DFT results

Calculations on MoRh8 (I4/mmm) (-3% biaxial strain in the (001) plane, other dimensions held) with MS-B86bl yield a DOS within ~0.2 eV of EF of 0.885 states/eV per atom.
With DFT-r2SCAN, we obtain for InGaS2Se (Cmc21, No. 36) an effective mass of electrons of 0.21 m_e.
Calculations on C2H6N4Se2 (P21/c, No. 14) (+1.5% equibiaxial strain in (001), other strain components zero) with DFT-r2SCAN yield an effective mass of electrons of 3.36 m_e.
Calculations on AlPSiS (P3m1, No. 156) with DFT (LDA) (remark: without LO-TO splitting) yield a highest optical phonon frequency at Γ of 537 cm⁻¹.
With DFT-r2SCAN, we obtain for TaPdNi2 (P4/mmm, No. 123) a min. optical phonon freq. at Γ (imag. as negative) of 73.57 cm⁻¹.
Calculations on Hg3ZnSe4 (Amm2) (+1.5% biaxial strain in the (100) plane) with DFT-r2SCAN yield a length of lattice vector a of 4.205 Å, a unit-cell parameter b of 8.701 Å, a c-axis lattice parameter of 12.35 Å, a volumetric mass density of 7.227 g/cm³, a mean nearest-neighbour distance of 2.586 Å and a minimum first-shell distance around Hg of 2.659 Å.
Calculations on V3Cr5 (P4/mmm) (+2% biaxial strain in the (110) plane, other dimensions held) with DFT-r2SCAN yield a DOS within ~0.2 eV of EF of 0.625 states/eV per atom and an average in-plane normal stress (+ tensile, − compressive) of 10.13 GPa.
Calculations on Li2Ba2BiSb (Imma, No. 74) ((001)-plane biaxial strain: -1%) with GW (G0W0 from r²SCAN) yield a calculated band gap Eg of 0.7 eV.